Calculated properties

formula  space group  system  functional  remark  result
D022 HfGa3  I4/mmm  neutral Ga vacancy defect (Vac_Ga), site 2b at 0 0 0.5, Ga-rich  r2SCAN  -  ΔEf without atomic relaxation 1.88 eV
Ca4NiO6  R-3c  -  r2SCAN  -  computed direct band gap 1.80 eV
CdZn4Te4Se  Imm2  vanadium incorporated on the Zn sublattice, site 4d at 0 0.4 0.03  r²SCAN+rVV10 with HSE06 band edges  -  unpaired electron number in the q = +1 state 2; unpaired electron number in the q = 0 state 3
YSe2Cl2  C2/m  -  HSE06  -  computed electronic band gap of a single layer 2.07 eV
ordered In0.2Al0.8Sb (010) surface  Imm2  AlSb termination above InSb, from the bulk band edges  r²SCAN+rVV10  -  electron affinity χ 3.62 eV
Cu2InAlSeS3  P1  (10-1) surface, ending in S over In, S and Al and, on the other side, ending in Cu over Se  r2SCAN  -  average surface energy of the two slab faces 0.51 J/m²; mean direction-averaged surface stress (tensile positive) 0.1 N/m
w-AlN  -  Ge–Ti defect pair (Ge_Al–Ti_Al)  HSE06  shallow levels aren't counted  highest stable charge state 2 e; min. stable charge state -2 e
SrPd2Cu3 (10-10) surface  P6/mmm  SrCu termination above Pd and, on the other side, Pd termination above 2 Cu  r2SCAN  -  average surface energy of the two slab faces 1.26 J/m²; mean direction-averaged surface stress (tensile positive) 0.8 N/m
β-Si3N4  -  Si–H defect pair (Si_N–H_i)  PBE0  -  transition level ε(+2/0) measured from the VBM 2.15 eV; transition level ε(0/-2) measured from the VBM 4.88 eV
TmAcWO6  P312  interstitial H, in the growth that favours it most  r²SCAN with HSE06 band edges  -  formation energy E_f of the defect with charge +1 for a Fermi level at the top of the valence band -2.58 eV; formation energy E_f of the defect with charge 0 for a Fermi level at the top of the valence band 1.00 eV; formation energy E_f of the defect with charge -1 for a Fermi level at the top of the valence band 5.35 eV
Y2CuGa2  C2/m  (100) surface, ending in Ga (out of YGa) over Y (out of YGa) and Ga  r2SCAN  -  half the trace of the surface stress tensor (tensile positive) 0.4 N/m
Na2OsCl6  R-3  -  r²SCAN+rVV10  -  area-normalized exfoliation energy 12.1 meV/Å^2; energy cost per atom of exfoliating a layer 52 meV/atom; IE (monolayer) 6.40 eV; χ (monolayer) 5.85 eV
Ca7LaN3  P3m1  -  r²SCAN+rVV10  -  net magnetic moment of the monolayer 2.44 μB per formula unit; single-layer thickness (outermost atoms, center to center) 2.78 Å; monolayer strain on release from the crystal 0.4 %; basal spacing of the crystal 6.35 Å; nearest atom-pair distance across the interlayer gap 4.14 Å
cubic Sc2O3  Ia-3  Mg–Zr defect pair (Mg_Sc–Zr_Sc)  HSE06  -  spin magnetic moment in the +1 charge state 1 μ_B; spin magnetic moment in the 0 charge state 0 μ_B; spin magnetic moment in the -2 charge state 0 μ_B
wurtzite ZnO  P63mc  Ga on Zn's site next to N on O's site  r2SCAN  -  lowest calculated energy vs. the NN pair (charge 0, separation 3.23 Å) 0.48 eV; lowest calculated energy vs. the NN pair (charge 0, separation 3.79 Å) 0.51 eV; lowest calculated energy vs. the NN pair (charge 0, separation 4.57 Å) 0.54 eV
Sr2Zr3O8  C2/m  Sr vacancy defect (Vac_Sr)  r²SCAN with HSE06 band edges  -  unpaired electron number in the q = +3 state 1; unpaired electron number in the q = +2 state 0.00; unpaired electron number in the q = -1 state 1; unpaired electron number in the q = -2 state 0.00
Na2VO(P2O7)  P21/c  (010) slab, Na termination above O and O  r²SCAN+U  -  γ_surf 0.35 J/m²
PbYb2S4 (001) surface  Pnma  Pb termination above S, S and 2 Yb  r²SCAN+rVV10  -  perpendicular relaxation of the outermost lead atoms away from the slab's central plane -0.43 Å
In0.75Ga0.25Se  P-6m2  random alloy  r²SCAN+rVV10  -  ⟨dNN(In–In)⟩ 2.77 Å; avg. NN spacing (In–Ga) 2.63 Å; avg. NN spacing (In–Se) 2.64 Å; ⟨dNN(Ga–Ga)⟩ 2.48 Å; avg. NN spacing (Ga–Se) 2.47 Å
corundum-type Mg4Ta2O9  -  Mg-on-Ta antisite (Mg_Ta)  HSE06  further charges may be stable  transition level ε(+2/+1) measured from the VBM 0.57 eV; transition level ε(+2/+1) measured down from the CBM 5.47 eV; transition level ε(+1/0) measured from the VBM 1.28 eV; transition level ε(+1/0) measured down from the CBM 4.76 eV; transition level ε(0/-1) measured from the VBM 2.03 eV; transition level ε(0/-1) measured down from the CBM 4.02 eV
karrooite (MgTi2O5)  -  (001) slab, O termination above TiO, from the bulk band edges  r2SCAN  -  electron affinity χ 4.10 eV
La5Sn3 (0001) surface  P63/mcm  a half layer of La termination above La3Sn3  r2SCAN  -  site-projected magnetic moment of the outermost La atoms 0.29 μ_B
SrSn(PO4)2  C2/c  Al incorporated on the Sn sublattice (Al_Sn)  r²SCAN with HSE06 band edges  further charges may be stable  full width at half maximum of the emission band at 300 K for electron capture at charge 0 0.93 eV
Y2Ru2In (101) surface  Immm  a half layer of In termination above Y  r2SCAN  -  perpendicular relaxation of the outermost indium atoms away from the slab's central plane -0.14 Å